Computed values

| Crystal | Space group | System | Theory | Result |
|---|---|---|---|---|
| 2H-WSe₂ | - | Ag interstitial (Agᵢ) | r2SCAN+rVV10 | nearest-neighbor Ag-Se distance (charge state +1) 2.63 Å; nearest-neighbor Ag-Se distance (charge state 0) 2.63 Å |
| zinc-blende ZnSe | F-43m | Ag on Zn's site | DD-RSH-CAM | nearest-neighbor Ag-Se distance (charge state 0) 2.54 Å; off-centre displacement of the Ag atom at charge 0 0.02 Å; nearest-neighbor Ag-Se distance (charge state -1) 2.54 Å; off-centre displacement of the Ag atom at charge -1 0.06 Å |